Computed values

When YNbPd2Sn2 [Pmn21] is calculated with r2SCAN+SOC, the r²SCAN energy gap with spin-orbit interaction is 0.42 eV.

We ran r2SCAN+SOC on BaSe$_{2}$F$_{10}$ [C2/c] and found that its r²SCAN energy gap with spin-orbit interaction is 5.27 eV.

We ran r2SCAN+SOC on 6H-RbMgH$_{3}$ and found that its r²SCAN energy gap with spin-orbit interaction is 3.26 eV.

When Cs$_{2}$Hg$_{3}$Br$_{8}$ [C2/m] is calculated with r2SCAN+SOC, the r²SCAN energy gap with spin-orbit interaction is 2.85 eV.